First-principles data

Q: What does r²SCAN give for InNbO3 [#227]?
A: The formation energy per atom is -2.28 eV atom⁻¹.